| compound | symmetry | case | method | remark | formation energy E_f [eV] |
|---|---|---|---|---|---|
| Nb2Pt9Au | #123 | neutral Pt_Nb, 24-atom simulation cell, with respect to the elemental phases | PBEsol | - | 3.23 |
| Hf2GaBi3 | #115 | neutral V_Bi (5-fold site), 24-atom simulation cell, with respect to the elemental phases | BLYP | doubtful: it includes the strain energy of another functional's geometry | 1.45 |
| Sc4AuSe3 | #13 | neutral H_i, 32-atom simulation cell, with respect to the elemental phases | LDA | doubtful: it includes the strain energy of another functional's geometry | -0.35 |
| KSrRhH6 | #216 | neutral H_i, 36-atom simulation cell, with respect to the elemental phases | MS2 | doubtful: it includes the strain energy of another functional's geometry | 1.53 |
| Sr3Ag2Ga7 | C2/m | neutral Ga vacancy (7-fold site), 36-atom cell, from the pure elements | PET-MAD-S 1.6 (machine-learned potential) | - | 0.88 |
| Mg2Cd4SeTe5 | #25 | neutral V_Te (site 4 of 5), 24-atom simulation cell, with respect to the elemental phases | r²SCAN | - | 3.09 |
| Ru2CoNi3Al6 | #99 | neutral Al_Ni (next to 8 Al, 5 Ni and 1 Ru), 48-atom simulation cell, with respect to the elemental phases | SevenNet-0 (machine-learned potential) | - | 1.22 |
| Rh3IrGe4 | #6 | neutral Rh_Ge (site 4 of 4), 32-atom simulation cell, with respect to the elemental phases | PBEsol | - | 3.06 |